First-principles data

compound, symmetry, system, method, remark, result
Ru_Si defect 2.5 Å beneath the Ni/Si-terminated (111) surface of NiSi, -, "b < a < c setting, Ru relaxes off-site", r2SCAN+rVV10 on rescaled rev-vdW-DF2 geometries, "the same calculation in rev-vdW-DF2 missed its lab check on pure metals; a whole plane shifted sideways, so it may depend on the slab's size", substitutional energy of Ru at the Si site (μ_Ru and μ_Si from the pure solids) 1.85 eV; segregation energy relative to the equivalent site 4.9 Å below the surface (negative if this site is favored) -0.70 eV
"hydroxylated monoclinic HfO2(-111), with 2.3 terminal OH and 2.3 bridging OH per nm²", -, "Hf atom (in C9H21HfO3; bonded to 3 O, and to 2 O of the surface) of the adsorbed product of the step O-H* + Hf(OiPr)4 → O-Hf(OiPr)3* + iPrOH, coverage 0.76 per nm²", r2SCAN ΔSCF on r2SCAN+rVV10 geometries, not checked against measurements; the product may have lower forms; less sure for a transition metal in a compound, core-level Hf 4f7/2 binding-energy shift (relative to Hf bonded to 4 O in gaseous Hf(OiPr)4) 0.04 eV; initial-state part of the Hf 4f7/2 shift (relative to Hf bonded to 4 O in gaseous Hf(OiPr)4) 1.10 eV; final-state (screening) part of the Hf 4f7/2 shift (relative to Hf bonded to 4 O in gaseous Hf(OiPr)4) -1.06 eV
"amorphous multicomponent oxide with In, Ga and Zn cations in a mole ratio of 2:1:1", -, "O atom (bonded to 2 In and 1 Ga; 3.99 Å from the defect) at an O vacancy (charge +2; the missing O was bonded to 4 In; nearest metals In at 2.1 Å, In at 2.5 Å, In at 2.6 Å, In at 2.7 Å and Zn at 3.6 Å)", LAK on r2SCAN geometries, such values missed their lab check; a learned potential made the glass, electric quadrupole coupling constant C_Q of the O-17 nucleus 4.37 MHz
clean (0001) surface of ruthenium, -, "reaction Hf(NEtMe)4 → C12H31HfN4* + H* (by C-H scission; Hf(NEtMe)4 = tetrakis(ethylmethylamido)hafnium) at a full inhibitor layer of butylphosphonic acid (bound by BuPO3H2 → PC4H10O3* + ½ H2; 5.7 per nm²), less one molecule per cell,, 10 Pa gas pressure, 1.57 nm² cell", transition-state theory on rev-vdW-DF2//r2SCAN+rVV10, "not checked against measurements; from a constrained structure, not a true saddle; the reference layer relaxed to a lower form; with estimated vibrations", log10 of the rate constant from the adsorbed state in s⁻¹ at 250 °C -25.9
a-SiO₂ with 4.1 surface OH sites per nm², -, "band of the bend of OH bonded to Si (the lower in wavenumber of 2 such; one mode per cell) at the reacting site after the step O-H* + O-SiMe2(NMe2)* → (O)2SiMe2* + HNMe2 (earlier: SiMe2(NMe2)2 binds at O-H and loses NMe2 as HNMe2), cell area 1.5 nm²", DFT (PBEsol), "such values missed their lab check in r2SCAN+rVV10; one small patch, and a learned potential made the glass; the product may have lower forms", harmonic normal-mode frequency 831 1/cm
non-crystalline InGaZnO₄, -, "Zn atom (bonded to 5 O; 3.03 Å from the defect) at an O vacancy holding two H (charge +2; as one H on metal and a hydroxyl; the missing O was bonded to 3 In and 1 Zn; nearest metals Zn at 1.7 Å, In at 2.2 Å, In at 2.3 Å, In at 2.5 Å and Zn at 3.0 Å)", LAK on r2SCAN geometries, such values missed their lab check; a learned potential made the glass, ⁶⁷Zn quadrupolar coupling constant C_Q 21.9 MHz
"GaN (wurtzite), Yb content 4.17% of cation sites", -, "unstressed, disorder represented by a single Ga₄₆Yb₂N₄₈ quasirandom cell", DFT-LDA, not checked against measurements, open-circuit longitudinal sound velocity along the c axis 7.69 km s⁻¹
Sr(allyl)(g) + e⁻ → Sr(g) + allyl⁻(g), -, -, CCSD(T)//ωB97X-D3(BJ), not checked against measurements, thermochemical threshold at 0 K 1.02 eV
Si₂N dangling-bond center near the Si(001)–Si₃N₄ interface after H addition, -, "depth in a-Si₃N₄ = 4.2 Å, relative to interface 2", HSE06 hybrid DFT, one site in one model; a lower structure may be missing; not checked against measurements, binding energy (positive if bound) relative to interstitial H 4.3 Å into the amorphous Si3N4 (Fermi level at the VBM of Si) 1.73 eV; binding energy (positive if bound) relative to interstitial H 4.3 Å into the amorphous Si3N4 (Fermi level at mid-gap of Si) 1.73 eV; binding energy (positive if bound) relative to interstitial H 4.3 Å into the amorphous Si3N4 (Fermi level at the CBM of Si) 1.56 eV
gas-phase formation of SiH₂ClN(CH₃)₂ and AlHCl₂ from SiH₃N(CH₃)₂ and AlCl₃ via ligand exchange, -, -, ωB97X-D3(BJ), -, Si–Cl internuclear separation for the new bond in the first-listed product 2.07 angstrom; Mayer bond order (MBO) of the newly formed Si–Cl bond in the first product 1.11; net atomic charge of Si in the first product by Hirshfeld partitioning 0.36 e; r(Al–H) for the bond formed in the second product 1.56 angstrom; Al–H Mayer bond order in the second product (new bond) 0.96; Hirshfeld charge at the Al center of the second product 0.54 e
tetragonal IrO₂, "P4₂/mnm, no. 136", neutral iridium vacancy, RPBE on r2SCAN geometries, not checked against measurements, formation energy with μ_Ir = E_bulk(Ir) 2.20 eV
the gas-phase ion-pair formation e⁻ + OsOF3 → OsF3⁺ + O⁻ + e⁻, -, -, CCSD(T)//ωB97X-D3(BJ), not checked against measurements; some of this molecule's thresholds have a large triples correction, thermochemical threshold at 0 K 13.81 eV
the gas-phase dissociative ionization e⁻ + Ta(NEt)F3 → Ta(NEt)F2 + F⁺ + 2 e⁻, -, -, B2GP-PLYP-D3(BJ)//ωB97X-D3(BJ), not checked against measurements, thermochemical threshold at 0 K 23.87 eV
surface reaction Ta(CH₃)₃Cl₂(ads) + AlI₂(ads) → Ta(CH₃)₃Cl(ads) + AlClI₂(ads) on Al-terminated Al₃Ta(110), -, -, harmonic transition-state theory on rev-vdW-DF2, "this method missed its lab check on barriers; only an estimate, as no saddle converged", base-10 logarithm of the per-site reverse rate constant in s⁻¹ at 300 °C and unit coverages -5.8
"threefold-coordinated Ge atom with one dangling bond and three Ge neighbours, near the interface between HfO₂ and Ge(001)", -, "0.7 Å into the Ge from interface 2, the lower (001) face of Ge against HfO2, total charge +1, reaction: Ge-H + H on an anion → bare Ge + H2", HSE06 hybrid DFT, one path at one site in one model; the H2 is bound to the site; a doubtful saddle; no saddle lies above both ends; not checked against measurements, barrier for the forward reaction 2.43 eV
gas-phase dissociative electron attachment e⁻ + Mo(NtBu)2(OH) → Mo(NtBu)(OH) + NtBu⁻, -, -, B2GP-PLYP-D3(BJ)//ωB97X-D3(BJ), not checked against measurements, thermochemical threshold at 0 K 4.62 eV
the gas-phase reaction PdCp(allyl) + NH3 → PdCp(NH2) + propene, -, -, transition-state theory on CCSD(T)//PBE0-D3(BJ), not checked against measurements; the saddle lies below the separated products; a ground state's spin is unsure; the barrier from the reactants' complex may be much higher, "log10(k_obs/s⁻¹) under pseudo-first-order conditions, 100 Pa co-reactant, 200 °C -10.0; log10(k_obs/s⁻¹) under pseudo-first-order conditions, 100 Pa co-reactant, 300 °C -7.8; log10(k_obs/s⁻¹) under pseudo-first-order conditions, 100 Pa co-reactant, 400 °C -6.3"
free pair of neutral iron and technetium atoms, -, "lowest-lying state found, central collision (b = 0), energy in the centre-of-mass frame", scalar-relativistic CCSD(T), not checked against measurements, internuclear separation at closest approach for E = 10 eV 1.391 angstrom; internuclear separation at closest approach for E = 30 eV 1.217 angstrom; internuclear separation at closest approach for E = 100 eV 0.999 angstrom; internuclear separation at closest approach for E = 300 eV 0.797 angstrom; internuclear separation at closest approach for E = 1000 eV 0.598 angstrom; internuclear separation at closest approach for E = 3000 eV 0.4188 angstrom
coherent epitaxial Ir layer on a one-monolayer-thick WS₂ sheet, -, -, DFT (PBEsol), the same calculation in r2SCAN+rVV10 missed its lab check on wetting, "layer 1 addition energy per atom, relative to the equilibrium bulk metal (negative: wets) 3.06 eV; ΔE per atom for adding monolayer 2 from unstrained bulk metal 0.73 eV; ΔE per atom for adding monolayer 3 from unstrained bulk metal 0.73 eV; γ(1 ML/substrate) − γ(bare substrate), with μ_metal = E_bulk 5.72 J/m^2; E_b per atom at 1 ML vs. free atoms (positive = bound) 5.32 eV"
"H_i defect in amorphous In-Ga-Zn oxide, cation ratio In:Ga:Zn = 1:1:2", -, "+1 charge, hydroxyl H on an O linked to Zn at 1.94, 2.14, 2.16 Å, next O at 2.74 Å from H", r2SCAN meta-GGA, a learned potential made the glass; this method's wavenumbers just missed their lab check, O-H stretching vibration wavenumber without anharmonic correction 3718 1/cm; d(O–H) 0.967 angstrom; Bader net charge on hydrogen 0.57 e
antipolar orthorhombic Pbca ZrO₂ with a gadolinium cation fraction of 6.25% and a compensating oxygen-vacancy concentration of 1.56% of O sites, -, "lattice-matched to the polar phase's (111) plane under 0% biaxial strain, own minimum-energy orientation, cation disorder from a single Zr₃₀Gd₂O₆₃ SQS", DFT-LDA, not checked against measurements, "pseudocubic lattice parameter, shortest axis 5.015 angstrom; median of the three pseudocubic lattice parameters 5.066 angstrom; pseudocubic long-axis length 5.218 angstrom"
"Ir/Re/Ir trilayer of fcc Ir(111) and hcp Re(0001), the Re being 4 atomic planes thick", -, "bottom layer first, strain ≤ 1%, close-packed directions parallel, both leads aligned", r2SCAN meta-GGA, an idealized interface, layer spacing where the lower iridium meets the rhenium 2.16 angstrom; min. interfacial d(Ir-Re) (bottom Ir to Re layer) 2.68 angstrom
CH₃CH₂CH₂CH₃(ads) on IrAl(110) with Al/Ir termination, -, -, rev-vdW-DF2, this method missed its lab check, adsorption energy (negative values indicate binding) -0.43 eV; formation energy referenced to gas-phase CH₄ and H₂ 1.53 eV
otherwise H-covered Si(001)-2×1, -, "reaction GeH4(g) → GeH3* + H* (dissociative adsorption; GeH3 goes to the Ge atom and H to the Si atom) at the two atoms of one dimer (bare Si and bare Ge), 2.36 nm² cell", rev-vdW-DF2//r2SCAN+rVV10, r2SCAN+rVV10 missed its lab check on barriers, ΔE‡ (from the adsorbed state) 0.42 eV; apparent barrier referenced to separated reactants 0.06 eV; barrier for the reverse reaction 2.05 eV